DFT results

Formula; Space group; Case; Method; Remark; Result
La7Pt2Te2; Imm2; Zr substituting for La (3-fold site), 1 in 21; vdW-DF; -; N(E) within ~0.4 eV of EF 1.126 states/eV per atom
CsMo3S3; P63/m; -; hybrid DFT (HSE06); doubtful: it includes the strain energy of another functional's geometry; E_form -0.92 eV per atom
SrBiBS4; P-1; neutral vacancy on the Sr sublattice, relative to the pure elements, supercell of 28 atoms; MS0; doubtful: it includes the strain energy of another functional's geometry; formation energy E_f 6.17 eV
ZnMoO4; P2/c; Pd substituting for Zn, 1 in 4; PBEsol+DMFT; -; "largest persistent d-electron local moment in the paramagnet 1.494 μB; largest instantaneous d-shell moment m_inst 1.647 μB"
Zr6GaAl; P-6m2; neutral vacancy on the Zr sublattice (site 2 of 2), relative to the pure elements, supercell of 24 atoms; DFT (LDA); doubtful: it includes the strain energy of another functional's geometry; formation energy E_f 2.31 eV
Ir2Si; Pnma; substitutional Au impurity at the Si site, on 1 of 8 sublattice sites; DFT (LDA); doubtful: it includes the strain energy of another functional's geometry; substitution energy 3.96 eV
Sr2Ca2SbBiO; I4mm; substitutional As impurity at the Bi site, on 1 of 5 sublattice sites; DFT (r2SCAN); -; substitution energy -0.61 eV
GeCu2O4; Fddd; substitutional vanadium impurity at the Cu site, on 1 of 8 sublattice sites; DFT (PBEsol); doubtful: the moment doesn't fit the electron count, so bands are partly filled on this k-mesh; "net μ_spin per cell 0.955 μB; maximum local spin moment 1.061 μB"